monoclinic ZrO2 (P21/c), C on O's site next to N on O's site, charge 0, spin 1/2, on the O site with 4 Zr at a mean 2.21 Å and the O site with 3 Zr at a mean 2.09 Å, about C1 symmetry, nucleus: Zr with 6 O at 2.07 to 2.31 Å and 1 C at 2.41 Å, 3.69 Å from the atom with the most spin
functional: DD-PBE0 on HSE06 geometries
remark: this charge is never the stable one; the sign means little, as η is near 1
⁹¹Zr quadrupole coupling constant CQ: -34.7 MHz

the first transition state in the aqueous cleavage of the Sn-O bond of Sn(OH)2F-OSn(OH)3 (a cluster model of SnO2) by HCl, 3 further explicit waters, etchant at 1 mol/L, its parts already together, a path on which the metal first binds the new group; at this point: Sn-Cl forms
functional: ωB97M-V/SMD//B3LYP-D4
WBI of the Sn–O bond to the leaving group: 0.38
q_IAO(central Sn): 1.98 e
IAO charge q(O) of the leaving atom: -0.85 e
Wiberg bond order (WBO) of the forming tin–chlorine bond: 0.16